Computed values

[DFT-r2SCAN] V2Mn2Se3S3 in Pm, on the lattice of Co2V2Se3S3 (remark: doubtful: the result may have an error that comes from the set-up or the analysis): mean distance from the Mn site to its first shell of neighbours = 2.475 Å